Calculations on K6AsBi(11-20) surface (space group P-6m2, no. 187) (film thickness 11.9 Å) with WC (remark: doubtful: it includes the strain energy of another functional's geometry) yield a surface energy of 0.29 J m⁻². Calculations on BaSr2CaS4 (space group Cmmm) with DFT (r2SCAN) yield an orientationally averaged effective hole mass (harmonic average) of 0.570 mₑ, a G_Hill of 33.22 GPa, a Young's modulus E in the Hill approximation of 82.14 GPa, an enthalpy of mixing ΔH_mix from the Cmmm end members Sr3CaS4 and Ba3CaS4 of -1.915 meV atom⁻¹, an isotropic Poisson ratio (VRH) of 0.236 and a longitudinal acoustic velocity (polycrystalline average) of 5.175 km/s. Calculations on Fe3Co8Pd2 (space group C2/m) with DFT (PBEsol) yield a magnetization M of 1.67 μ_B/atom. Calculations on a neutral platinum vacancy in Pt2Pd8Sn (space group P-1, no. 2) (33 atoms/cell) with HSE03 yield a density of states within about 0.4 eV of the Fermi energy of 0.898 states/eV per atom.